crystal  system  theory  remark  result
amorphous Al2O3 with 7.2 OH/nm²  reaction O-[C3H9Si]* + MoO2Cl2 → O-MoO2Cl* + [C3H9Si]Cl at a full inhibitor layer of hexamethyldisilazane (bound by SiMe3(NHSiMe3) + H* → SiC3H9* + SiC3H11N; 2.7 per nm²), less one molecule per cell,, A = 1.11 nm², P = 10 Pa  transition-state theory on r²SCAN+rVV10  not checked against measurements; one patch of a glass that a learned potential made; the slab has a lower form; with estimated vibrations  log10 of the site-normalized net reaction rate in s⁻¹ at 250 °C, with competing channels neglected -4.1; log10 of the site-normalized net reaction rate in s⁻¹ at 400 °C, with competing channels neglected -3.5; log10 of the site-normalized net reaction rate in s⁻¹ at 550 °C, with competing channels neglected -3.2
amorphous SiO2 with 4.1 OH/nm²  reaction O-[C3H9Si]* + Hf(NEtMe)4 → O-Hf(NEtMe)3* + [C3H9Si]NEtMe (Hf(NEtMe)4 = tetrakis(ethylmethylamido)hafnium) at a full inhibitor layer of (dimethylamino)trimethylsilane (bound by SiMe3(NMe2) + H* → SiC3H9* + C2H7N; 2.8 per nm²), less one molecule per cell,, A = 1.45 nm², P = 10 Pa  transition-state theory on optB88-vdW//r²SCAN+rVV10  not checked against measurements; one patch of a glass that a learned potential made; other bonds change too; the slab has a lower form; with estimated vibrations  log10 of the site-normalized net reaction rate in s⁻¹ at 150 °C, with competing channels neglected -24.0; log10 of the site-normalized net reaction rate in s⁻¹ at 250 °C, with competing channels neglected -21.0; log10 of the site-normalized net reaction rate in s⁻¹ at 350 °C, with competing channels neglected -18.9
bare copper(111)  reaction SiH3(nBu) → C4H11Si* + H* (by C-H scission; SiH3(nBu) = butylsilane), A = 0.88 nm², P = 10 Pa  transition-state theory on r²SCAN+rVV10  this method missed its lab check on sticking probabilities; assumes that the H is carried off; with estimated vibrations  log10 of the site-normalized net reaction rate in s⁻¹ at 150 °C, with competing channels neglected -2.3; log10 of the site-normalized net reaction rate in s⁻¹ at 250 °C, with competing channels neglected -2.1; log10 of the site-normalized net reaction rate in s⁻¹ at 350 °C, with competing channels neglected -1.9; log10 of the site-normalized net reaction rate in s⁻¹ at 450 °C, with competing channels neglected -1.7
bare tungsten(110)  reaction Ru(tmm)(CO)3 → C7H5O3Ru* + H* (by C-H scission; Ru(tmm)(CO)3 = tricarbonyl(trimethylenemethane)ruthenium) at a full inhibitor layer of 3-hexyne (bound by hexyne → C6H9* + ½ H2; 3.4 per nm²), less one molecule per cell,, A = 1.48 nm², P = 10 Pa  transition-state theory on r²SCAN+rVV10  not checked against measurements; assumes that the H is carried off; with estimated vibrations  log10 of the site-normalized net reaction rate in s⁻¹ at 150 °C, with competing channels neglected 2.5; log10 of the site-normalized net reaction rate in s⁻¹ at 250 °C, with competing channels neglected 1.4; log10 of the site-normalized net reaction rate in s⁻¹ at 350 °C, with competing channels neglected 0.7
bare ruthenium(0001)  reaction [C4H7O]* + MoCl5 → Cl* + [C4H7O]MoCl4* at a full inhibitor layer of butanal (bound by butanal → C4H7O* + ½ H2; 3.8 per nm²), A = 1.57 nm², P = 10 Pa  transition-state theory on rev-vdW-DF2//r²SCAN+rVV10  not checked against measurements; from a constrained structure, not a true saddle; the adsorbed precursor is ionized, so this holds only at about one per cell; the rate leaves out the wait in a deeper state, so may be far too fast; the top may be a constrained point on the way into the layer; with estimated vibrations  log10 of the site-normalized net reaction rate in s⁻¹ at 250 °C, with competing channels neglected 4.1; log10 of the site-normalized net reaction rate in s⁻¹ at 400 °C, with competing channels neglected 4.0; log10 of the site-normalized net reaction rate in s⁻¹ at 550 °C, with competing channels neglected 2.1
amorphous HfO2 with 6.7 OH/nm²  reaction OH* + SiMe3(NHSiMe3) → hmds* + H2O (SiMe3(NHSiMe3) = hexamethyldisilazane), A = 1.19 nm², P = 10 Pa  transition-state theory on HSE06-D3(BJ)//r²SCAN+rVV10  r2SCAN+rVV10 missed its lab check on sticking probabilities; one patch of a glass that a learned potential made; with estimated vibrations  log10 of the site-normalized net reaction rate in s⁻¹ at 150 °C, with competing channels neglected -7.7; log10 of the site-normalized net reaction rate in s⁻¹ at 250 °C, with competing channels neglected -6.3; log10 of the site-normalized net reaction rate in s⁻¹ at 350 °C, with competing channels neglected -5.5; log10 of the site-normalized net reaction rate in s⁻¹ at 450 °C, with competing channels neglected -5.0
Cu2O(100) with 5.6 bridging OH per nm² (a model of copper's native oxide)  reaction HfCl4 → HfCl3* + Cl* at a full inhibitor layer of ethanol (bound by EtOH + OH* → C2H5O* + H2O; 5.6 per nm²), less one molecule per cell,, 1.43 nm² cell, gas at 10 Pa  transition-state theory on rev-vdW-DF2//r²SCAN+rVV10  not checked against measurements; a higher saddle may lie on the way; a product has no bond to the surface, and might desorb; the product can fall back, so it assumes a further step that takes 1 s; with estimated vibrations  log10 of the site-normalized net reaction rate in s⁻¹ at 150 °C, with competing channels neglected 3.5; log10 of the site-normalized net reaction rate in s⁻¹ at 250 °C, with competing channels neglected 0.7; log10 of the site-normalized net reaction rate in s⁻¹ at 350 °C, with competing channels neglected -1.4
bare molybdenum(110)  reaction AlMe3 → C3H8Al* + H* (by C-H scission; AlMe3 = trimethylaluminium), A = 1.12 nm², P = 10 Pa  transition-state theory on r²SCAN+rVV10  this method missed its lab check on sticking probabilities; a lower path may exist; a lower, reacted state exists; with estimated vibrations  log10 of the site-normalized net reaction rate in s⁻¹ at 150 °C, with competing channels neglected 4.5; log10 of the site-normalized net reaction rate in s⁻¹ at 250 °C, with competing channels neglected 4.4; log10 of the site-normalized net reaction rate in s⁻¹ at 350 °C, with competing channels neglected 4.4; log10 of the site-normalized net reaction rate in s⁻¹ at 450 °C, with competing channels neglected 4.4
bare platinum(111)  reaction Si(nPr)(OMe)3 → C6H15O3Si* + H* (by C-H scission; Si(nPr)(OMe)3 = trimethoxy(propyl)silane), A = 1.07 nm², P = 10 Pa  transition-state theory on rev-vdW-DF2//r²SCAN+rVV10  this method missed its lab check on sticking probabilities; assumes that the H is carried off; its electronic state is in doubt; with estimated vibrations  log10 of the site-normalized net reaction rate in s⁻¹ at 150 °C, with competing channels neglected 1.1; log10 of the site-normalized net reaction rate in s⁻¹ at 250 °C, with competing channels neglected 0.3; log10 of the site-normalized net reaction rate in s⁻¹ at 350 °C, with competing channels neglected -0.2; log10 of the site-normalized net reaction rate in s⁻¹ at 450 °C, with competing channels neglected -0.6
β-Si3N4(0001) with 6.0 OH/nm² and 6.0 NH/nm²  reaction O-H* + Ru(EtCp)(NC4H4) → O-Ru(EtCp)* + pyrrole (Ru(EtCp)(NC4H4) = (ethylcyclopentadienyl)(pyrrolyl)ruthenium), A = 1.50 nm², P = 10 Pa  transition-state theory on optB88-vdW//r²SCAN+rVV10  r2SCAN+rVV10 missed its lab check on sticking probabilities; the slab has a lower form  log10 of the site-normalized net reaction rate in s⁻¹ at 150 °C, with competing channels neglected -4.0; log10 of the site-normalized net reaction rate in s⁻¹ at 250 °C, with competing channels neglected -2.5; log10 of the site-normalized net reaction rate in s⁻¹ at 350 °C, with competing channels neglected -1.5; log10 of the site-normalized net reaction rate in s⁻¹ at 450 °C, with competing channels neglected -1.1
hydroxylated monoclinic ZrO2(-111) with 4.5 bridging OH nm⁻²  reaction O-H* + MoO2Cl2 → O-MoO2Cl* + HCl at a full inhibitor layer of trimethoxy(propyl)silane (bound by Si(nPr)(OMe)3 + H* → SiC5H13O2* + CH4O; 2.3 per nm²), less one molecule per cell,, A = 1.33 nm², P = 10 Pa  transition-state theory on HSE06-D3(BJ)//r²SCAN+rVV10  not checked against measurements; an unconfirmed saddle; with estimated vibrations  log10 of the site-normalized net reaction rate in s⁻¹ at 250 °C, with competing channels neglected 4.2; log10 of the site-normalized net reaction rate in s⁻¹ at 400 °C, with competing channels neglected 4.2; log10 of the site-normalized net reaction rate in s⁻¹ at 550 °C, with competing channels neglected 4.1
bare TiN(100)  reaction [C4H9O3P]H* + RuO4 → [C4H9O3P]ORuO2(OH)* at a full inhibitor layer of butylphosphonic acid (bound by BuPO3H2 → PC4H10O3* + ½ H2; 5.6 per nm²), 1.78 nm² cell, gas at 10 Pa  transition-state theory on r²SCAN+rVV10  not checked against measurements; an unconfirmed saddle; its electronic state is in doubt; the adsorbed precursor is ionized, so this holds only at about one per cell; with estimated vibrations  log10 of the site-normalized net reaction rate in s⁻¹ at 150 °C, with competing channels neglected -7.7; log10 of the site-normalized net reaction rate in s⁻¹ at 250 °C, with competing channels neglected -6.4; log10 of the site-normalized net reaction rate in s⁻¹ at 350 °C, with competing channels neglected -5.4
amorphous Ta2O5 with 4.7 OH/nm²  reaction C4H9S* → C4H8 + S* + H* at a full inhibitor layer of butanethiol (bound by BuSH + OH* → C4H9S* + H2O; 3.1 per nm²), A = 1.27 nm² per cell  transition-state theory on ωB97M-V//r²SCAN+rVV10  r2SCAN+rVV10 missed its lab check on layers' densities and losses; one patch of a glass that a learned potential made; the slab has a lower form  log10 of the site-normalized net reaction rate in s⁻¹ at 150 °C, with competing channels neglected -12.0; log10 of the site-normalized net reaction rate in s⁻¹ at 250 °C, with competing channels neglected -7.2; log10 of the site-normalized net reaction rate in s⁻¹ at 350 °C, with competing channels neglected -3.9; log10 of the site-normalized net reaction rate in s⁻¹ at 450 °C, with competing channels neglected -1.5
AlN(0001) surface terminated by NH2 on three quarters of the top Al and by NH3 on the remaining quarter  reaction N-H* + Ru(cymene)(chd) → N-Ru(chd)(cymene·H)* (Ru(cymene)(chd) = (1,3-cyclohexadiene)(p-cymene)ruthenium), A = 1.00 nm², P = 10 Pa  transition-state theory on rev-vdW-DF2//r²SCAN+rVV10  this method missed its lab check on sticking probabilities; a lower path may exist; crowded by its periodic images; the path runs on past a lower product; the polar slab has an unscreened field; the product can fall back, so it assumes a further step that takes 1 s; with estimated vibrations  log10 of the site-normalized net reaction rate in s⁻¹ at 150 °C, with competing channels neglected -33.9; log10 of the site-normalized net reaction rate in s⁻¹ at 250 °C, with competing channels neglected -30.4; log10 of the site-normalized net reaction rate in s⁻¹ at 350 °C, with competing channels neglected -28.0; log10 of the site-normalized net reaction rate in s⁻¹ at 450 °C, with competing channels neglected -26.3
model native oxide of W: a-WO3, 4.1 OH nm⁻²  reaction MoCl5 → MoCl4* + Cl*, A = 1.46 nm², P = 10 Pa  transition-state theory on HSE06-D3(BJ)//r²SCAN+rVV10  r2SCAN+rVV10 missed its lab check on sticking probabilities; one patch of a glass that a learned potential made; the product can fall back, so it assumes a further step that takes 1 s; the saddle may be that of another motion; with estimated vibrations  log10 of the site-normalized net reaction rate in s⁻¹ at 150 °C, with competing channels neglected -3.8; log10 of the site-normalized net reaction rate in s⁻¹ at 250 °C, with competing channels neglected -3.9; log10 of the site-normalized net reaction rate in s⁻¹ at 350 °C, with competing channels neglected -5.4; log10 of the site-normalized net reaction rate in s⁻¹ at 450 °C, with competing channels neglected -6.5